Cu2As (P4/nmm) by LDA => density of states within about 0.2 eV of the Fermi energy 0.330 states/eV per atom
MoW₂Nb (P2/m), ε_biax = +1% in the (001) plane by AM05 => density of states within about 0.2 eV of the Fermi energy 0.421 states/eV per atom, average band velocity magnitude at EF 7.715 10⁵ m/s, total energy per atom referenced to zero strain 4.411 meV atom⁻¹, ⟨σ∥⟩ (tension positive) 4.439 GPa
Ni₅CoFe₂ (Pmmm) by PBEsol => density of states within about 0.2 eV of the Fermi energy 0.646 states/eV per atom, spin polarisation near the Fermi level -53.87 %, Voigt–Reuss–Hill shear modulus 115.1 GPa, VRH Young's modulus 295.2 GPa, maximum atom-resolved spin moment 2.762 μ_B
Sc₄GeAlC₂ (P6̄m2) by PBE => density of states within about 0.2 eV of the Fermi energy 0.420 states/eV per atom
CuSc (Pm3̄m), using the YCu cell parameters by WC => density of states within about 0.2 eV of the Fermi energy 0.825 states/eV per atom, average band velocity magnitude at EF 4.217 10⁵ m/s
Sn₂S₂SeTe (P3m1), ε_biax = -2% in the (0001) plane by LDA => density of states within about 0.2 eV of the Fermi energy 0.252 states/eV per atom, total energy per atom referenced to zero strain 6.879 meV atom⁻¹, ⟨σ∥⟩ (tension positive) -2.320 GPa
W2Mo3N5 (P-6m2), +1.6% biaxial strain in the (0001) plane, other dimensions held by PBEsol (remark: doubtful) => density of states within about 0.2 eV of the Fermi energy 0.598 states/eV per atom, total energy per atom referenced to zero strain 12.74 meV atom⁻¹
CoNi2Si6 (Immm), +1.5% uniaxial strain along [100] by PBEsol => density of states within about 0.2 eV of the Fermi energy 0.154 states/eV per atom, total energy per atom referenced to zero strain 1.852 meV atom⁻¹, uniaxial stress (tension positive) 3.320 GPa
Pt5Ge2Si3 (P4/mmm) by PBEsol => density of states within about 0.2 eV of the Fermi energy 0.388 states/eV per atom
LiCu2P2 (I4/mmm), +2.4% uniaxial strain along [001] by PBEsol => density of states within about 0.2 eV of the Fermi energy 0.193 states/eV per atom
ordered Si₀.₅Ge₀.₅ (P6₃/mmc) by PBEsol => density of states within about 0.2 eV of the Fermi energy 0.366 states/eV per atom, Voigt–Reuss–Hill shear modulus 28.65 GPa, VRH Young's modulus 77.04 GPa, energy per atom referenced to the R3 structure 243.6 meV atom⁻¹
C49 zirconium disilicide, ε_biax = -1% in the (001) plane by PBEsol => density of states within about 0.2 eV of the Fermi energy 0.209 states/eV per atom, total energy per atom referenced to zero strain 2.653 meV atom⁻¹, ⟨σ∥⟩ (tension positive) -2.656 GPa
AuY (Pm3̄m), using the YCu cell parameters by BLYP => density of states within about 0.2 eV of the Fermi energy 0.595 states/eV per atom, average band velocity magnitude at EF 6.242 10⁵ m/s
VZrS₄ (P3̄m1) by PBE+D3(BJ) (remark: doubtful) => density of states within about 0.2 eV of the Fermi energy 0.284 states/eV per atom, spin polarisation near the Fermi level 78.61 %
Heusler GaNi₂Ti, using the TiNi₂Al cell parameters by r²SCAN => density of states within about 0.2 eV of the Fermi energy 0.796 states/eV per atom, average band velocity magnitude at EF 3.022 10⁵ m/s, maximum atom-resolved spin moment 0.000 μ_B
Sn₄C₃Ge (P3m1), ε_biax = +1.5% in the (112̄0) plane by PW91 => density of states within about 0.2 eV of the Fermi energy 0.263 states/eV per atom, total energy per atom referenced to zero strain 3.942 meV atom⁻¹, ⟨σ∥⟩ (tension positive) 2.309 GPa